Computed values

TaW (Pm3̄m) was studied in EAM (force field), where its shear modulus (VRH average) equals 103.1 GPa, its Young's modulus E in the Hill approximation equals 271.1 GPa, its relative total energy (Cmmm phase taken as zero) equals 27.02 meV per atom, its Poisson's ratio (Voigt–Reuss–Hill average) equals 0.314, its polycrystalline P-wave velocity equals 4.590 km s⁻¹ and its S-wave velocity of the polycrystalline material equals 2.390 km s⁻¹.